## Ba2V3O8(OH) in P21/m
r2SCAN+U results
electron effective mass m*: 14.00 m_e

## hexagonal Cs$_2$Pd$_3$S$_4$ in P6$_3$/mmc
r2SCAN+rVV10 results
electron effective mass m*: 1.20 m_e

## C10H6N8 in P21/c
r2SCAN+rVV10 results
electron effective mass m*: 3.70 m_e

## trigonal Rb$_3$PuV$_2$O$_8$ in P-3m1
r2SCAN results
electron effective mass m*: 3.80 m_e

## La3BiSe6 in Cmc21
r2SCAN+rVV10 results
electron effective mass m*: 1.00 m_e

## orthorhombic RbMg(NH)(NH$_2$) in Pnma
r2SCAN+rVV10 results
electron effective mass m*: 0.38 m_e

## monoclinic InCl$_4$ in C2/m
r2SCAN+rVV10 results
electron effective mass m*: 2.20 m_e

## triclinic W$_2$NCl$_8$ in P-1
r2SCAN+U+rVV10 results
electron effective mass m*: 5.60 m_e

## triclinic MnVF$_6$ in P-1
r2SCAN+U results
electron effective mass m*: 12.00 m_e

## rhombohedral CeBr$_2$F in R3m
r2SCAN+rVV10 results
electron effective mass m*: 48.00 m_e

## HgGa2I2 in R-3m
r2SCAN+rVV10 results
electron effective mass m*: 0.42 m_e

## Ag2FeI4 in I-42m
r2SCAN+U+rVV10 results
electron effective mass m*: 12.00 m_e